DFT results

## monoclinic Cu2CdGeS3Te [Cm], (010) surface, slab thickness = 15.8 Å
r2SCAN-L results
electron affinity χ: 4.43 eV

## trigonal SrMnTeO6 [P312], neutral O vacancy (V_O), calculated in a cell of 27 atoms
DD-r2SCANH results
theoretical max. energy gap near EF: 2.142 eV
theoretical highest occupied to lowest unoccupied eigenvalue gap: 2.142 eV
net spin magnetisation per cell: 9 μ_B
largest on-site spin moment: 2.964 μ_B

## tetragonal Ag2ZnSiTe4 [I-42m], Sb on the Si site (Sb_Si), 1 in every 5 substituted
r2SCAN+D3(BJ) results
remark: doubtful: it includes the strain energy of another functional's geometry
substitutional energy: 0.74 eV

## rhombohedral HfZrGe2 [R-3m], neutral Ge vacancy (V_Ge), calculated in a cell of 52 atoms
DFT-PBEsol results
DOS near EF (about ±0.4 eV): 0.299 states/eV per atom

## monoclinic sodium aluminum fluoride (Na3AlF6) [P2_1/c], Pb on the Al site (Pb_Al), 1 in every 4 substituted
DD-r2SCANH results
remark: doubtful
theoretical max. energy gap near EF: 4.953 eV

## hexagonal LaAg2Al3 [P6/mmm]
hybrid DFT (HSE06) results
DOS near EF (about ±0.4 eV): 0.257 states/eV per atom

## orthorhombic Co2Ga3Sn [Fmm2]
DFT-PBEsol results
remark: doubtful: the cell and its end members may not have kept one structure
mixing energy relative to CoSn2 and CoGa2 in the I4/mcm structure: 40.94 meV per atom

## orthorhombic MnPt4CoNi3 [Imm2]
DFT (r2SCAN) results
volume per atom: 13.3 A^3/atom

## CaPtGa2 [Cmcm], (001) surface, 6.9 Å film
PET-OMAD-S (machine-learned potential) results
γ_surf: 1.08 J/m²

## tetragonal Y2Sn3Sb [I4_1/amd]
DFT (r2SCAN) results
DOS near EF (about ±0.4 eV): 0.346 states/eV per atom

## Sr3V2O8 [R-3m], Al substituting for V, 25% Al
r2SCAN+D3(BJ)-ATM results
remark: doubtful: the cell's symmetry or starting geometry may have kept it from a lower structure
largest on-site spin moment: 0.458 μ_B

## tetragonal Hf4Ni3P8 [P-4m2], Se on the P site (Se_P) (site 3 of 4), Se doping level: 12.5%
rev-vdW-DF2 results
DOS near EF (about ±0.4 eV): 0.400 states/eV per atom

## monoclinic K3Ag2AuAs2 [C2/m]
PBEsol+D3 results
heat of formation: -0.31 eV/atom

## orthorhombic BaAu3Tl3 [Pmmn]
TM results
remark: doubtful: it includes the strain energy of another functional's geometry
heat of formation: -0.25 eV/atom

## PbRu2TiO6 [R3], Bi substituting for Pb, 1 in 4
WC results
remark: doubtful: the smearing may have much effect on the result
DOS near EF (about ±0.4 eV): 0.634 states/eV per atom
spin polarization ratio near the Fermi energy: -20.29 %
net spin magnetisation per cell: 4.497 μ_B
largest on-site spin moment: 0.529 μ_B

## tetragonal LiCd2AlSe4 [I-4], neutral Li antisite on the Cd site (Li_Cd) (site 2 of 2), vs. pure elements, 40 atoms/cell
DFT-PBEsol results
defect formation enthalpy ΔHf: 0.28 eV